DFT results

1. CoPd2 (P63/mmc): DFT-r2SCAN volume 13.9 Å³/atom
2. Mg7Al22O40 (C2): DFT-HSE06 computed band gap 6.38 eV
3. Rb2Zn2ZrSeS4 (Cmcm, #63): DFT-HSE06 computed least direct gap 0.98 eV, computed band gap with spin-orbit coupling 0.93 eV
4. HgZn4SeS4 (I-4, #82): G0W0 from r2SCAN computed band gap by G0W0 2.65 eV